Within transition-state theory on rev-vdW-DF2//r2SCAN+rVV10, the reaction O-SiH(NMe2)2* + H2O → O-SiH(NMe2)(OH)* + HNMe2 (co-reactant's ligand exchange; following O-H* + SiH(NMe2)3 → O-SiH(NMe2)2* + HNMe2; the grafted Si is bonded to one O of the surface) on amorphous InGaZnO₄ with a surface OH density of 6.9 nm⁻² (periodic cell with a 1.16 nm² cross section) (remark: r2SCAN+rVV10 missed its lab check on barriers; a higher saddle may lie on the way; one patch of a glass that a learned potential made) is found to have a log10 of the rate of crossing the barrier in s⁻¹ (from the gas at 1 Torr, per free site, 100 °C) of 0.4, a log10 of the rate of crossing the barrier in s⁻¹ (from the gas at 1 Torr, per free site, 200 °C) of 0.8, a log10 of the rate of crossing the barrier in s⁻¹ (from the gas at 1 Torr, per free site, 300 °C) of 1.0, a log10 of the rate of crossing the barrier in s⁻¹ (from the gas at 1 Torr, per free site, 400 °C) of 1.1, a log10 of the rate constant of crossing the barrier in s⁻¹ (from the adsorbed state, 100 °C) of 2.2 and a log10 of the rate constant of crossing the barrier in s⁻¹ (from the adsorbed state, 200 °C) of 4.4. Within transition-state theory with Eckart tunneling on CCSD(T)//ωB97X-D3(BJ), the gas-phase conversion of TaH(CH₃)₂Cl₂ to TaH₂(CH₃)Cl₂ via protonolysis by H₂ with release of CH₄ (remark: the same calculation in ωB97M-V missed its lab check on rates; its basis overbinds saddles with such heavy atoms, so the barrier is probably too low) is found to have a log10 of the rate constant in cm³ molecule⁻¹ s⁻¹ (100 °C, high-pressure limit) of -25.1, a log10 of the rate constant in cm³ molecule⁻¹ s⁻¹ (200 °C, high-pressure limit) of -22.5, a log10 of the rate constant in cm³ molecule⁻¹ s⁻¹ (300 °C, high-pressure limit) of -20.7 and a log10 of the rate constant in cm³ molecule⁻¹ s⁻¹ (400 °C, high-pressure limit) of -19.5. Within LAK ΔSCF on r2SCAN geometries, an In atom (neighbours O at 2.07, 2.07, 2.22 and 2.33 Å; H at 1.89 Å; nearest metal Zn at 3.08 Å; 1.89 Å from the defect) at an O vacancy holding two H (charge 0; as two H on metals; the missing O was bonded to 2 In and 2 Zn; nearest metals Zn at 2.0 Å, In at 2.1 Å, Zn at 2.5 Å, In at 2.7 Å and In at 3.4 Å) in amorphous oxide of In and Zn in the atomic ratio 1:1 (remark: not checked against measurements; a learned potential made the glass; the structure isn't a minimum in HSE06) is found to have a core-level In 3d binding-energy shift (relative to its element's mean in the defect-free film) of 0.02 eV. An O atom (neighbours Zn at 2.17 Å (which has 5 O), In at 2.27 Å (5 O), In at 2.28 Å (5 O), In at 2.30 Å (5 O), In at 2.31 Å (6 O); 2.33 Å from the defect) at an O vacancy (charge 0; the missing O was bonded to 3 In; nearest metals In at 1.7 Å, In at 2.3 Å, In at 2.5 Å, In at 3.0 Å and In at 3.2 Å) in amorphous oxide of In and Zn in the atomic ratio 2:1 was studied in r2SCAN ΔSCF (remark: not checked against measurements; a learned potential made the glass; the structure isn't a minimum in HSE06), where its core-level O 1s binding-energy shift (relative to its element's mean in the defect-free film) equals 0.30 eV. A tungsten–vacancy defect pair (W_Hf–V_O) in ordered Hf₀.₅Zr₀.₅O₂ [Pc] (ordered alloy, lowest-energy configuration for each charge state) was studied in DD-r2SCAN (remark: the supercell may bias an open shell's anisotropy; not checked against measurements), where its slope of the formation energy with tensile biaxial strain in the (001) plane (charge +3, Fermi level at the valence band top) equals -31 meV/% and its slope of the formation energy with tensile strain under uniaxial stress along [100] (charge +3, Fermi level at the valence band top) equals -70 meV/%. Within HSE06, N on O's site near the interface of amorphous SiO2 on amorphous InGaZnO4 (5.5 Å into the amorphous SiO2 from interface 1, at a site bonded to 2 Si) (remark: one site in one model; this method missed its lab check) is found to have an isotropic N-14 hyperfine coupling of the atom with the most spin (charge state 0) of 24.5 MHz. An yttrium–copper defect pair (Y_Hf–Cuᵢ) in monoclinic HfO₂ [P2₁/c] (charge +1, spin 1/2, about C1 symmetry, nucleus: O with 1 Cu at 1.90 Å, 2 Hf at 2.13 to 2.14 Å and 1 Y at 2.30 Å, 1.9 Å from the atom with the most spin) was studied in HSE06, where its isotropic ¹⁷O hyperfine coupling a equals -30.9 MHz, its axial ¹⁷O hyperfine coupling b (A∥ = a + 2b) equals -16.5 MHz, its net spin on the atom (in its Voronoi cell) equals 0.090 electrons, its net s spin on the atom (in its PAW sphere) equals 0.004 electrons and its net p spin on the atom (in its PAW sphere) equals 0.077 electrons. Within r2SCAN, substitutional scandium on the zirconium site in baddeleyite (ZrO₂) (net magnetization 1 μB (q = 0), 0 μB (q = -1)) (remark: the same atoms are lower as another defect; depends on the cell's size; such energies were too low in their lab check) is found to have a vertical emission energy if radiative (electron capture at charge 0) of 3.75 eV. One impact of a neutral 50 eV Xe atom on pristine Si(100) in the p(2×2) asymmetric-dimer structure (launched straight down at a 0 K slab, toward a spot 0.1 Å from the highest Si atom, on a line 0.10 Å from a top Si and 1.82 Å from another Si 1.4 Å below the top) was studied in r2SCAN molecular dynamics (remark: one trajectory, not a mean), where its closest approach of the projectile to any Si atom equals 1.83 Å and its greatest recoil energy of any of the slab's Si atoms equals 22.61 eV. Within PBEsol on HSE06 geometries, As on Ge's site next to interstitial H in rutile GeO2 [P42/mnm] (charge +1, spin 1/2, about C1 symmetry) (remark: this charge is never the stable one) is found to have a net spin on all the As atoms of 0.27 electrons, a net spin on all the Ge atoms of 0.09 electrons, a net spin on all the H atoms of 0.00 electrons and a net spin on all the O atoms of 0.64 electrons. anatase TiO₂ (I41/amd) with a 3.12% Hf fraction on the Ti sublattice (9.1×10²⁰ cm⁻³) (without spin-orbit coupling, periodic arrangement of neutral dopant atoms, undoped bulk r2SCAN cell dimensions) was studied in TASK on r2SCAN geometries (remark: not checked against measurements), where its shift of the valence band edge on doping (aligned at the host's cores) equals -0.010 eV, its spectral weight kept by the valence band edge equals 99 %, its share of the valence band edge on Hf equals 0.2 %, its shift of the conduction band edge on doping (aligned at the host's cores) equals 0.028 eV, its spectral weight kept by the conduction band edge equals 97 % and its share of the conduction band edge on Hf equals 0.4 %. Within r2SCAN, an O vacancy with added S near the interface of amorphous HfO2 on amorphous InGaZn4O7 (0.2 Å into the amorphous HfO2 from interface 1) (remark: one site in one model; one charge is only metastable; the defect moves or rebonds away from this site; includes a wider rearrangement of the stack; its depth differs with its charge; the same calculation in HSE06 missed its lab check) is found to have a transition level above valence band of amorphous InGaZn4O7 (+4/+3) of 2.05 eV and a transition level above valence band of amorphous InGaZn4O7 (+4/0) of 1.40 eV. a Re adatom on Ti(0001) (adsorbed without reacting with the surface) was studied in r2SCAN+rVV10 (remark: this method missed its lab check; the slab's magnetism may be an artefact), where its binding energy against the free atom (positive if bound) equals 6.21 eV. Within HSE06 ΔSCF on r2SCAN geometries, an O atom (neighbours Ga at 1.86 Å (which has 4 O), Ga at 1.89 Å (5 O), In at 2.10 Å (5 O); 2.72 Å from the defect) at an O vacancy (charge 0; the missing O was bonded to 2 Ga; nearest metals Ga at 1.6 Å, Ga at 1.7 Å, Ga at 2.6 Å, In at 3.3 Å and In at 3.5 Å) in amorphous oxide of In and Ga in the atomic ratio 1:2 (remark: not checked against measurements; a learned potential made the glass) is found to have a core-level O 1s binding-energy shift (relative to its element's mean in the defect-free film) of 0.12 eV. Within binary-encounter-Bethe (BEB) theory on G0W0 levels//ωB97X-D3(BJ), gaseous AlH2(OEt) (name: ethoxodihydridoaluminium) (remark: not checked against measurements) is found to have a total electron-impact ionization cross section at 12 eV of 0.235 Å², a total electron-impact ionization cross section at 15 eV of 1.39 Å², a total electron-impact ionization cross section at 20 eV of 4.01 Å², a total electron-impact ionization cross section at 30 eV of 7.73 Å², a total electron-impact ionization cross section at 50 eV of 10.7 Å² and a total electron-impact ionization cross section at 70 eV of 11.3 Å². antipolar Pbca Hf₀.₅Zr₀.₅O₂ co-doped with 6.25% La and 6.25% Gd on the cation sublattice and charge-compensated by 3.12% vacancies on the O sublattice (zero external stress, random alloy modelled by one Hf₁₄Zr₁₄La₂Gd₂O₆₂ SQS) was studied in r2SCAN+rVV10, where its mean Bader charge of La equals 2.15 e, its mean Bader charge of Hf equals 2.72 e, its mean Bader charge of Zr equals 2.68 e, its mean Bader charge of Gd equals 2.20 e and its mean Bader charge of O equals -1.36 e.